DFT results

1. clean Cu(111), surface Cu atom (bonded to 9 Cu, and to Si of the adsorbate; 0.1 Å below the adsorbate-free surface's top heavy atom; one of 2 alike) beside the adsorbed product of the step SiH2* → SiH* + H* (earlier: SiH4 dissociates at its bond to H, then the fragment gives H to the face), θ = 1.14 nm⁻²: r2SCAN+rVV10 (remark: the product may have lower forms) shortest Cu–Cu bond length 2.41 Å, longest Cu–Cu bond 2.83 Å, d(Cu–Si_ads) 2.20 Å